Simulation summary

At the DFT (PBE) level, the (1 1 0) surface plane of sphalerite ZnTe (slab thickness = 10.9 Å) shows a CBM depth below vacuum of 3.6 eV. In experiments on ZnTe (zincblende, F-43m), the electron affinity is 3.53 eV. At the r2SCAN+D4 level, the (11-20) surface plane of ordered Ga0.8Al0.2Sb (R3m) (slab thickness = 8.7 Å) shows a CBM depth below vacuum of 4.0 eV. According to DFT (PBEsol), the (100) surface of Zn3STe2 (I-4m2) (4.2 Å film) has a CBM depth below vacuum of 3.5 eV. According to DFT (LDA), a sheet of CrBr3 (R-3) (number of layers: 2) has a CBM depth below vacuum of 5.0 eV. According to HSE06@PBE, the (11-20) surface of CsAsF6 (R-3) (7.4 Å film) has a CBM depth below vacuum of 2.8 eV. According to optB88-vdW, the (110) surface of half-Heusler TiPtGe (F-43m) (8.4 Å film) has a CBM depth below vacuum of 4.5 eV. According to r2SCAN+SOC, the (0 0 1) surface plane of NaCl-type TlBr (slab thickness = 16.9 Å) has a CBM depth below vacuum of 3.2 eV. According to DFT (PBE), the (11-20) surface plane of CsLaNF (R3m) (slab thickness = 7.7 Å) has a CBM depth below vacuum of 1.2 eV.